Computed values

B3LYP-D4/C-PCM run on third transition state in the aqueous cleavage of the Ge-O bond of Ge(OH)2F-OSiH3 (a cluster model of SiGe's oxide) by OH⁻, 3 further explicit waters, etchant at 1 mol/L, associative path; at this point: 2 H transfers finished: Ge-O bond distance (bond to the leaving group) = 1.795 Å, abs(ν_imag) = 936 cm^-1
B3LYP-D4/C-PCM run on third intermediate in the aqueous cleavage of the Ge-O bond of Ge(OH)F2-OSiH3 (a cluster model of SiGe's oxide) by HCl, 3 further explicit waters, etchant at 1 mol/L, its parts already together, associative path; at this point: adduct finished: Ge-O bond distance (bond to the leaving group) = 2.042 Å, germanium–chlorine distance in the new bond = 2.272 Å, bond angle between the newly attached and departing groups = 90 degrees
ωB97X-D3(BJ) run on the gas-phase protolysis GeH3OH + H2O → GeH2(OH)2 + H2 finished: new Ge–O bond length in the first product = 1.78 Å, Mayer bond order between the newly bonded Ge and O atoms in the first product = 1.07, Ge Hirshfeld charge (first product) = 0.48 e, second-product H–H separation for the newly formed bond = 0.76 Å, order of the new H–H bond in the second reaction product from Mayer analysis = 1.00
B3LYP-D4/C-PCM run on third intermediate in the aqueous cleavage of the Ge-O bond of Ge(OH)3-OSiH3 (a cluster model of SiGe's oxide) by acid hydrolysis with H3O⁺, 4 further explicit waters, etchant at 1 mol/L, associative path; at this point: adduct finished: Ge-O bond distance (bond to the leaving group) = 2.161 Å
B3LYP-D4/C-PCM run on first transition state in the aqueous acid hydrolysis of the Ge-O bond of Ge(OH)3-OGe(OH)3 (a cluster model of GeO2) with H3O⁺, no further explicit waters, etchant at 1 mol/L, associative path; at this point: Ge-O forms and H transfer finished: Ge-O bond distance (bond to the leaving group) = 1.882 Å, abs(ν_imag) = 83 cm^-1, forming Ge–O bond distance = 2.446 Å, angle between the forming bond and the leaving-group bond = 71 degrees
B3LYP-D4/C-PCM run on first activated complex in the rupture of the Ge-O bond of the GeO2 model cluster Ge(OH)3-OGe(OH)3 by the F⁻ anion in aqueous medium, no further explicit waters, etchant at 1 mol/L, associative path; at this point: Ge-F forms finished: Ge-O bond distance (bond to the leaving group) = 1.783 Å, abs(ν_imag) = 121 cm^-1, forming Ge–F bond distance = 2.477 Å, angle between the forming bond and the leaving-group bond = 86 degrees